Simulation summary

Q: What does DFT (r2SCAN) give for Ni5GeP (space group P4/mmm, #123)?
A: The rigidity modulus is 79.7 GPa, the modulus of elasticity is 212 GPa, the Poisson coefficient is 0.33, the density is 8.36 g cm⁻³, the modulus of hydrostatic compression is 211 GPa and the A^U is 0.15.

Q: What does DFT (r2SCAN) give for intermetallic Sr4RhCu3 (space group Pmm2, #25)?
A: The rigidity modulus is 16.5 GPa, the modulus of elasticity is 42.1 GPa, the Poisson coefficient is 0.28, the density is 4.85 g cm⁻³, the modulus of hydrostatic compression is 31.2 GPa and the A^U is 0.65.